Cr³⁺-doped Rb2NaScF6 at 7 GPa | embedded-cluster CASCI(3,5) on r²SCAN orbitals | ²E doublet excited-state energy: 1.965 eV | E_abs(⁴T_2): 1.815 eV | ⁴T_2 Stokes shift: 0.329 eV | emission energy: 1.486 eV